{"formula": "Fe₂SbTe", "sg": "P-6m2", "xc": "HSE06 hybrid DFT", "calculated band gap [eV]": 0.00}
{"formula": "Ba3CdTa2O9", "sg": "P-3m1", "xc": "DFT (PBE)", "me* [m_0]": 0.97}
{"formula": "CaZn₅O₆", "sg": "P3m1", "xc": "MACE-MPA-0 (machine-learned potential)", "volume per atom [Å³/atom]": 13.3}
{"formula": "Ga₂AlP₂As", "sg": "P3m1", "case": "-3.6% isotropic strain within the (0001) plane", "xc": "DFT (PBE)", "me* [m_0]": 0.34}
{"formula": "Al₂SeS", "sg": "Pmn2₁", "case": "under uniaxial strain of +0.5% in the [001] direction", "xc": "HSE06@PBE", "calculated band gap [eV]": 2.46}
{"formula": "Nb₂WMoS₈", "sg": "Pmm2", "case": "+1% isotropic strain within the (010) plane", "xc": "DFT-LDA", "calculated band gap [eV]": 0.00}
{"formula": "MoSSe", "case": "2D form, -2% in-plane biaxial strain", "xc": "PBE0@PBE", "calculated Eg (direct) [eV]": 3.179}
{"formula": "WN (tungsten mononitride)", "sg": "C2/m", "xc": "r2SCAN meta-GGA", "electronic density of states near the Fermi level (within about 0.2 eV) [states/eV per atom]": 0.199, "mean Fermi velocity ⟨vF⟩ [10⁵ m/s]": 5.766}
{"formula": "WMoO₆", "sg": "I4/mmm", "xc": "HSE06@PBE", "calculated Eg (direct) [eV]": 1.833}
{"formula": "Fe₂PtPd", "sg": "Pmm2", "case": "spins antiparallel between neighbouring (010) planes", "xc": "DFT-LDA", "magnetization M [μB per atom]": 0.15}
{"formula": "Ba2SnTiO6", "sg": "P4mm", "case": "+3% shear strain between [001] and [100]", "xc": "GLLB-SC", "remark": "doubtful", "directionally averaged hole effective mass (harmonic mean) [m_0]": 1.443}
{"formula": "Ba8P4OH2", "sg": "I4/mmm", "case": "on the lattice of Ba8As4OH2", "xc": "HSE06 hybrid DFT", "calculated band gap [eV]": 1.31}